Calculated properties

formula & symmetry & method & average volume per atom [Å3/atom] \\
\hline
Hf₂ZrNiCu₂Ga₃ & Amm2 & DFT (r2SCAN) & 15.7 \\
Zr₅CdPb₃ & P6₃/mcm & DFT (r2SCAN) & 22.7 \\
ScPdPtCu & I-4m2 & DFT (r2SCAN) & 15.2 \\
AgCuZnF₆ & C2/c & r²SCAN+U & 12.7 \\
TaPd₉In₂ & P4/mmm & DFT (r2SCAN) & 15.7 \\
FePdPt₆ & P4/mmm & DFT (r2SCAN) & 14.9 \\
Cs2CeCu3F12 & R-3m & r²SCAN+U & 17.2 \\
Y₆ScZn₂ & C2/m & DFT (r2SCAN) & 27.4 \\
Ti₄InC₂As & P-6m2 & DFT (r2SCAN) & 14.2 \\
La₄Sb₂N₂Se & C2/m & r²SCAN+rVV10 & 29.1 \\
Sc₈RuSn₂ & Immm & DFT (r2SCAN) & 22.3 \\
KCaPSe₄ & P2₁/m & r²SCAN+rVV10 & 27.8 \\